First-principles data

compound  symmetry  case  functional  remark  result
elementary step CH3NCH2* → CH3NCH* + H* on the Si-terminated (210) surface of HfSi (cell with b < c < a)  -  -  r²SCAN+rVV10//rev-vdW-DF2  the same calculation in rev-vdW-DF2 missed its lab check  activation barrier from the adsorbed reactant 0.59 eV; energy of the transition state relative to the gas-phase reactant -1.20 eV
clean (110) face of AlAs  -  reaction Be (adatom) + Al (top layer) → Be (top layer) + Al (adatom) (an adatom's exchange into the top layer), 1.36 nm² cell  rev-vdW-DF2//r²SCAN+rVV10  not checked against measurements  activation barrier 0.45 eV; reverse barrier 0.77 eV
a parallel bilayer of MoSe2 on WSe2 in AbA CaC stacking  -  sites lettered from the bottom, anions in capitals, strained to a common lattice, doped by two symmetric gates, carriers at 300 K, atoms held fixed  r²SCAN+rVV10  not checked against measurements  electronic free energy relative to AbA BcB stacking with 3×10¹³ electrons per cm² 0.19 meV per unit cell
gas-phase reaction PF3 + NH3 → PF2(NH2) + HF  -  -  r²SCAN-D4//PBE0-D3(BJ)  not checked against measurements  reaction enthalpy at 298 K 51.2 kJ/mol
O vacancy in a stack of amorphous SiO2 sandwiched between Ru(0001) electrodes, with an excess of 1.1 O per nm²  -  2.0 Å from the electrode's outer plane at interface 1, at a site bonded to 1 Ru + 1 Si, 10.5×10¹³ per cm²  r²SCAN  one site in one model; only its sign was checked against measurements  shift of the electron barrier (positive if the effective work function rises) 0.09 eV
interstitial O in non-crystalline In-Ga oxide of metal ratio In:Ga = 2:1  -  at a site where it rests at charge 0 as a peroxide ion, with O bonded to Ga at 1.96 Å, Ga at 2.23 Å, and O bonded to Ga at 1.96 Å, In at 2.28 Å, Fermi level at the conduction band minimum, against ½O2  DD-PBE0  a learned potential made the glass; not checked against measurements, and a related check on crystals missed; one site in one model  formation energy (charge 0) 1.22 eV; formation energy (charge -2) -0.95 eV
gaseous acnac  -  name: the neutral radical of the 4-methylamino-3-penten-2-onato ligand  r²SCAN-D4//ωB97X-D3(BJ)  this method's mean absolute error is over its lab check's limit  adiabatic electron affinity 2.23 eV
gaseous AlH3(PMe3)  -  name: trihydrido(trimethylphosphine)aluminium  CCSD(T)//ωB97X-D3(BJ)  not checked against measurements; the ion is at best metastable  anion vertical detachment energy (the anion is in loosely held pieces) 1.23 eV
amorphous Al2O3 with a surface OH density of 7.2 nm⁻²  -  F atom (bonded to Ta, and to Al of the surface) of intact adsorbed TaF5, coverage 0.90 per nm²  PBEsol ΔSCF on r²SCAN+rVV10 geometries  not checked against measurements; one small patch, and a learned potential made the glass; the surface is metastable, as it has a lower form; a bond of the surface opens  core-level F 1s binding-energy shift (relative to F bonded to Ta in gaseous TaF5, 1.88 Å from its heavy neighbour) -2.38 eV
a-InGaZnO4 cooled at a rate of 270 × 10¹² K/s  -  O atom (bonded to 4 Zn; 3.16 Å from the defect) at interstitial H (charge -1; as a hydroxyl; nearest metals Zn at 2.5 Å, Ga at 2.6 Å, Zn at 2.6 Å, Ga at 2.8 Å and In at 2.8 Å)  r²SCAN  not checked against measurements; a learned potential made the glass; it may ionize in a larger cell; metals trap two of the electrons, and in HSE06 such forms are almost never as stable as charge +1; without the cell's charged background, about 0.2 eV higher per unit of positive charge; with the core hole its sign may differ  initial-state O 1s binding-energy shift (relative to its element's mean in the defect-free film) -0.26 eV; initial-state O 1s binding-energy shift (relative to the same atom without the defect) 0.01 eV
Mg and Ti co-doped wurtzite GaN (8.33% and 8.33% of cation sites, respectively)  -  (0001) film at +2% biaxial strain, one quasi-random Ga40Mg4Ti4N48 cell  r²SCAN+rVV10  -  density 5.491 g/cm³; effective polar phonon frequency (perpendicular to c) 518 cm-1; effective polar phonon frequency (along c) 488 cm-1
O vacancy near the interface of SiO2 on relaxed Si0.25Ge0.75(001)  -  0.1 Å into the Si0.25Ge0.75 from interface 1, total charge 0, reaction: Si-Si + H2O → Si-OH + H-Si  HSE  one path at one site in one model; not checked against measurements  forward barrier 2.20 eV; reverse barrier 1.90 eV; reaction energy (final less initial state) 0.30 eV
a free-standing (010) film of 2 cation layers cut from polar orthorhombic (Pca21) HfO2  -  polar axis c, bare  r²SCAN+rVV10  not checked against measurements  surface energy (mean of both faces) 2.19 J/m2; energy relative to the bulk monoclinic (P21/c) phase 1845.1 meV per cation; energy of the crystal that it was cut from relative to the bulk monoclinic (P21/c) phase 44.8 meV per cation; magnitude of the difference between its faces' vacuum levels 0.01 eV
Mg and Si co-doped wurtzite AlN (16.7% and 16.7% of cation sites, respectively)  -  (0001) film at -2% biaxial strain, one quasi-random Al32Mg8Si8N48 cell, single domain  DFT-LDA  not checked against measurements  elastic constant C11 400 GPa; elastic constant C12 165 GPa; elastic constant C13 113 GPa; elastic constant C33 392 GPa; elastic constant C44 98 GPa
substitutional Mg at the Al site in amorphous Al2O3 between two Ru(0001) electrodes  -  2.4 Å from the electrode's outer plane at interface 1, at a site bonded to 3 O + 2 Ru, 10.5×10¹³ per cm²  HSE  one site in one model; run without spin; a hybrid's energy for a metal is a doubtful reference; not checked against measurements  formation energy at the electrode's Fermi level (against hcp Mg and fcc Al) 0.91 eV
CHOH_ads → HCO_ads + H_ads on aluminum-terminated RuAl(100)  -  -  harmonic transition-state theory on r²SCAN+rVV10//rev-vdW-DF2  the same calculation in rev-vdW-DF2 missed its lab check on barriers  log10 of the forward rate constant in s⁻¹ (200 °C) 7.1; log10 of the forward rate constant in s⁻¹ (300 °C) 8.1; log10 of the forward rate constant in s⁻¹ (400 °C) 8.8; log10 of the backward rate constant in s⁻¹ (300 °C, per site at unit coverages) 2.9
gas-phase reaction AlCl3(NH3) → AlCl3 + NH3  -  -  a collision-limit estimate on ωB97M(2)//PBE0-D3(BJ)  not checked against measurements  log10 of an upper bound on the high-pressure rate constant in s⁻¹ (200 °C) 0.1; log10 of an upper bound on the high-pressure rate constant in s⁻¹ (300 °C) 3.1; log10 of an upper bound on the high-pressure rate constant in s⁻¹ (400 °C) 5.2
gas-phase reaction InH2(iBu) → InH2 + iBu  -  -  PBE0-D3(BJ)  not checked against measurements  bond dissociation enthalpy at 298 K 244.3 kJ/mol; reaction entropy at 298 K and 1 bar 173 J/(mol K)
amorphous InGaZnO_x (In/Ga/Zn molar ratio 1/2/1)  -  O atom (bonded to 2 Ga and 1 Zn; 3.69 Å from the defect) at an O vacancy (charge 0; the missing O was bonded to 2 Ga and 1 Zn; nearest metals Ga at 1.5 Å, Ga at 1.6 Å, Zn at 2.1 Å, Zn at 3.4 Å and Ga at 3.5 Å)  r²SCAN  not checked against measurements; a learned potential made the glass; with the core hole its sign may differ  initial-state O 1s binding-energy shift (relative to its element's mean in the defect-free film) 0.18 eV; initial-state O 1s binding-energy shift (relative to the same atom without the defect) 0.01 eV
Si(100)-(2×1) with coadsorbed OH and H (one pair per dimer, all OH along one edge of the dimer row)  -  band of the antisymmetric C-H stretch of CH2 bonded to C and N (mixed with the antisymmetric C-H stretch of CH3 bonded to N; the higher in wavenumber of 2 such; one mode per cell) at the reacting site after the step O-H* + Hf(NEtMe)4 → O-Hf(NEtMe)3* + HNEtMe, 1.2 nm² cell  GGA-PBEsol  the product may have lower forms  mean length of the stretching bonds 1.111 Å
the reaction RhCl(PF3)2* + Si* → Rh(PF3)2* + SiCl* on Rh(111)  -  -  harmonic transition-state theory on optB88-vdW//rev-vdW-DF2  the same calculation in rev-vdW-DF2 missed its lab check on barriers; the saddle is only one stage's, and another may be higher; DFT didn't follow the whole path  log10 of the forward rate constant in s⁻¹ (200 °C, per site at unit coverages) 9.7; log10 of the forward rate constant in s⁻¹ (300 °C, per site at unit coverages) 10.3; log10 of the forward rate constant in s⁻¹ (400 °C, per site at unit coverages) 10.6; log10 of the backward rate constant in s⁻¹ (300 °C, per site at unit coverages) 8.2
zinc blende GaN with Gd on 8.33% of the cation sites  -  stress-free, one quasi-random Ga44Gd4N48 cell  r²SCAN  the same calculation in HSE06 missed its lab check; 4f levels left out  theoretical band gap (counting any defect levels) 2.20 eV
TiB2  P6/mmm  Co migration by the interstitial mechanism  r²SCAN  not checked against measurements; may not be converged with the cell's size  solution energy at the highest saddle (against bulk Co) 7.41 eV
clean Cu(111) surface  -  tetrakis(dimethylamido)hafnium adsorbed on a full inhibitor layer of pyridine (bound by pyridine → C5H4N* + ½ H2; 4.7 per nm²), less one molecule per cell,, 1.48 nm² cell  transition-state theory on r²SCAN+rVV10  not checked against measurements; with estimated vibrations  Arrhenius activation energy of molecular desorption (250 °C) 0.87 eV; log10 of the prefactor of molecular desorption in s⁻¹ (250 °C) 19.1; log10 of the rate constant of molecular desorption in s⁻¹ (150 °C) 8.7; log10 of the rate constant of molecular desorption in s⁻¹ (250 °C) 10.7; log10 of the rate constant of molecular desorption in s⁻¹ (350 °C) 12.0
reaction HI* → H* + I* on Al-terminated θ-CuAl2(001) precovered with 13.7 O per nm²  -  1.46 nm² cell  optB88-vdW//rev-vdW-DF2  the same calculation in rev-vdW-DF2 missed its lab check on clean surfaces' barriers; the surface itself rearranges; the layer rearranges into a lower form than its reference; an adsorbed state may be short-lived; the layer has a lower arrangement that the search missed; the barrier may be far too high, as the path may not begin at the reactant's lowest pose; the saddle has no imaginary mode on a rigid slab; counts from the reactant's rearranged layer; the top may be too high, as its layer is in a higher form than the reactant's; may include a further rebuilding of the surface; the saddle is mainly another motion than the bond's breaking; the reactant is unbound in this method, so this means little  activation barrier from the adsorbed reactant 1.07 eV
Ni on W's site in free-standing monolayer 2H-WSe2  -  -  r²SCAN+rVV10  such values missed their lab check  transition level above valence band (+1/0) 0.08 eV; transition level below conduction band (+1/0) 1.62 eV; transition level relative to the vacuum level (+1/0) -5.26 eV; transition level above valence band (0/-1) 1.12 eV; transition level below conduction band (0/-1) 0.59 eV; transition level relative to the vacuum level (0/-1) -4.23 eV
amorphous ternary oxide containing gallium and zinc in a mole ratio of 1 to 1  -  O atom (bonded to 2 Ga and 1 Zn at 1.83 to 2.02 Å), defect-free, quenched sample 2  r²SCAN  such values missed their lab check; a learned potential made the glass  quadrupole coupling C_Q of ¹⁷O 4.53 MHz; field-gradient asymmetry η 0.19
α-cristobalite SiO2(101) with a surface Si–CH3 density of 4.9 nm⁻²  -  F atom (bonded to Si of the surface) of reacted ClF3 (split into ClF (with no bond to the surface), CH3F (with CH3 from the slab, with no bond to the surface) and F (on Si)), coverage 0.61 per nm²  HSE06 ΔSCF on r²SCAN+rVV10 geometries  its lab check passed, but had no case like this; other products may be lower  core-level F 1s binding energy (from the vacuum level of the adsorbate-free surface, calibrated to one measured line) 691.75 eV
amorphous InGaZnO_x (In/Ga/Zn molar ratio 2/1/2)  -  O atom (bonded to 2 In and 1 Zn; 3.57 Å from the defect) at interstitial H (charge +1; as a hydroxyl; nearest metals Zn at 2.4 Å, Zn at 2.5 Å, In at 2.8 Å, Ga at 3.0 Å and In at 3.1 Å)  LAK on r²SCAN geometries  such values missed their lab check; a learned potential made the glass  quadrupole coupling C_Q of ¹⁷O -5.53 MHz
gaseous MnH(CO)5  -  -  PBE0-D3(BJ)  -  Mn-H distance (centre to ligand) 1.561 Å; Mn-C distance (centre to ligand) 1.829 Å; intrinsic atomic orbital charge on the central Mn 0.40 e; Bader charge on the central Mn 0.93 e
an isolated pair of neutral Pt and Bi atoms  -  lowest electronic state found, relative to the separate atoms  scalar-relativistic PBE0  not checked against measurements; lacks spin-orbit coupling, which matters here  interaction energy (2 Å apart) 0.648 eV; interaction energy (2.2 Å apart) -2.073 eV; interaction energy (2.4 Å apart) -2.681 eV
a free-standing (010) film of 6 cation layers cut from polar orthorhombic (Pca21) ZrO2  -  polar axis c, with 3 H2O taken up on each face per 27 Å² cell  HSE06 on r²SCAN+rVV10 geometries  not checked against measurements  energy relative to the bulk monoclinic (P21/c) phase and free H2O at 0 K -29.7 meV per cation; energy of the crystal that it was cut from relative to the bulk monoclinic (P21/c) phase 62.7 meV per cation